α-cristobalite SiO2(101) with 4.9 single silanols per nm², band of the Si-O stretch of O bonded to Mo and Si (mixed with the Mo-O stretch of O bonded to Mo and Si; one mode per cell) at the reacting site before the step O-MoOCl3* + H2S → O-MoOCl2(SH)* + HCl (earlier: MoOCl4 binds at O-H and loses Cl as HCl), 1.6 nm² cell
functional: r2SCAN+rVV10
average bond length for the stretching mode: 1.656 angstrom
Cartesian spring constant between the bonded atoms along the internuclear axis: 16.0 eV/Å²
contribution of the assigned motion to the band: 54 %